* PdAg3 [P63/mmc]: PBEsol electronic density of states near the Fermi level (within about 0.2 eV) 0.279 states/eV per atom, energy difference ΔE with respect to the Pm-3m phase 6.49 meV/atom
* AgLaCuGa2 [I-4m2]: LAK electronic density of states near the Fermi level (within about 0.2 eV) 0.484 states/eV per atom
* NbCuIn2 [P4/mmm]: r2SCAN electronic density of states near the Fermi level (within about 0.2 eV) 0.244 states/eV per atom, average Fermi velocity 6.496 10⁵ m/s, orientationally averaged unscreened plasma frequency 4.278 eV, in-plane Drude plasma frequency 4.235 eV, c-axis Drude plasma frequency 4.362 eV, direction-averaged ρλ 20.81 10⁻¹⁶ Ω m²
* CoNi2InSb [P3m1]: r2SCAN electronic density of states near the Fermi level (within about 0.2 eV) 0.731 states/eV per atom, orientationally averaged unscreened plasma frequency 4.634 eV, in-plane Drude plasma frequency 5.350 eV, c-axis Drude plasma frequency 2.680 eV, direction-averaged ρλ 9.784 10⁻¹⁶ Ω m², in-plane ρ0 × λ (⊥ c) 7.457 10⁻¹⁶ Ω m²
* NiCu2Sn2 [P-6m2], shear strain of +2.4% between the [1-100] and [0001] directions: LDA electronic density of states near the Fermi level (within about 0.2 eV) 0.262 states/eV per atom, E_strained − E_unstrained 1.569 meV/atom, shear component of the stress tensor 1.289 GPa
* Rb2NaZnF6 [I4/mmm], with the lattice vectors of K2NaZnF6: HSE06 (remark: doubtful: the average over energy may be far from the value at the Fermi level itself, and can even change the other way) electronic density of states near the Fermi level (within about 0.2 eV) 0.609 states/eV per atom
* ordered Ge0.25Si0.75 [R-3]: PBEsol electronic density of states near the Fermi level (within about 0.2 eV) 0.131 states/eV per atom
* SrCuGa3 [I4mm]: r2SCAN electronic density of states near the Fermi level (within about 0.2 eV) 0.326 states/eV per atom, orientationally averaged unscreened plasma frequency 6.238 eV, in-plane Drude plasma frequency 6.541 eV, c-axis Drude plasma frequency 5.583 eV, direction-averaged ρλ 12.09 10⁻¹⁶ Ω m², in-plane ρ0 × λ (⊥ c) 10.82 10⁻¹⁶ Ω m²